DFT results

compound	space group	system	theory	remark	result
substitutional Nb on one Al site 2.9 Å below the Al-terminated NiAl(100) surface	-	-	BEEF-vdW on rescaled rev-vdW-DF2 geometries	the same calculation in rev-vdW-DF2 missed its lab check on pure metals	segregation energy (from the like site 5.7 Å deep, negative if this site is favored) -0.22 eV
HfN (hafnium nitride)	Fm-3m	tungsten on a hafnium site at a coherent twin boundary on (111) passing through the cation plane	PBEsol on r²SCAN geometries	not checked against measurements; the reference site may not be converged	segregation energy (on the site nearest the fault plane, negative if bound) 0.057 eV; segregation energy (on the lowest site near the fault, negative if bound) 0.057 eV
In-substituted Ti5Si3(0001) (one Si replaced in the terminating Si/Ti plane)	-	indium relaxes away from the ideal site	BEEF-vdW on rescaled rev-vdW-DF2 geometries	the same calculation in rev-vdW-DF2 missed its lab check on pure metals; reference state: run without spin, though it may be magnetic	segregation energy (from the like site 5.1 Å deep, negative if this site is favored) -1.37 eV
BP (boron phosphide)	F-43m	substitutional Sn solute on the B site at a coherent (111) twin boundary, rotational twin, defect charge q = +1	r²SCAN (VASP)	not checked against measurements; uncertain by about 0.005 eV from the potential step across the fault	segregation energy (on the site nearest the fault plane, negative if bound, from the side of the polar fault on which the guest's energy is lower) -0.154 eV
Zr (zirconium)	P6_3/mmc	substitutional Ru solute on the Zr site at the (0001) deformation fault (I2)	RPBE on r²SCAN geometries	not checked against measurements; a lower structure may be missing	segregation energy (on the site nearest the fault plane, negative if bound) 0.001 eV; segregation energy (on the lowest site near the fault, negative if bound) -0.138 eV
Nb in place of one Co atom 1.9 Å below the Co/Si-terminated CoSi2(110) surface	-	Nb relaxes off the site	BEEF-vdW on rescaled rev-vdW-DF2 geometries	the same calculation in rev-vdW-DF2 missed its lab check on pure metals; reference state: metastable, as the impurity lies lower away from the site	segregation energy (from the like site 3.8 Å deep, negative if this site is favored) -0.56 eV
Pt (platinum)	Fm-3m	As substituting for Pt at the unstable stacking fault for 1/6[11-2] slip on (111)	r²SCAN	not checked against measurements	segregation energy (on the site nearest the fault plane, negative if bound) -0.215 eV; change in the fault energy per 1% of sites (estimated for a dilute random solution) -16.1 mJ/m²
Al3Sc (scandium trialuminide)	Pm-3m	substitutional W solute on the Al site at a coherent (111) twin boundary, twin and matrix are mirror images	RPBE on rescaled r²SCAN geometries (VASP)	not checked against measurements	segregation energy (on the site nearest the fault plane, negative if bound) -0.088 eV